First-principles data

Y6Zn3Al2Ga (Immm) was studied in LDA (remark: doubtful: it includes the strain energy of another functional's geometry), where its ΔE_mix vs. Fm-3m Y2ZnAl and Fm-3m Y2ZnGa equals -1.569 meV/atom.